amorphous InGaZnO4, O atom (bonded to 1 In, 1 Ga and 2 Zn; 2.69 Å from the defect) at an O vacancy holding one H (charge -1; as H on metal; the missing O was bonded to 1 In and 2 Ga; nearest metals Ga at 1.5 Å, Zn at 1.6 Å, Zn at 2.3 Å, Ga at 2.5 Å and Ga at 3.0 Å) by HSE06 on r2SCAN geometries (remark: such values missed their lab check; a learned potential made the glass; metals trap two of the electrons, and in HSE06 such forms are almost never as stable as charge +1) → C_Q(¹⁷O) -2.41 MHz
(101) face of alpha-cristobalite SiO2 carrying 4.9 hydroxyls per square nanometre as single silanols, O atom (in C7H11HfO2; bonded to H and Hf; accepting an H bond from O, donating an H bond to O) of the adsorbed product of the step O-Hf(MeCp)2(OMe)* + H2O → O-Hf(MeCp)(OH)(OMe)* + MeCpH (earlier: Hf(MeCp)2Me(OMe) binds at O-H and loses Me as CH4), coverage 0.61 per nm² by PBEsol ΔSCF on r2SCAN+rVV10 geometries (remark: not checked against measurements; the product may have lower forms) → O 1s core-level shift with respect to O bound to 2 H atoms in gaseous H2O -2.59 eV
MoO2(C2H5)F on Mo(110) by RPBE//rev-vdW-DF2 (remark: the same calculation in rev-vdW-DF2 missed its lab check; some starts fell apart, so it may be short-lived) → ΔEf (vs. Mo(s), CH4(g), HF(g), H2O(g), H2(g)) -0.67 eV
gaseous Ta(NEt)Br2, name: dibromo(ethylimido)tantalum by ωB97M-V//ωB97X-D3(BJ) (remark: not checked against measurements) → adiabatic ionization potential 7.70 eV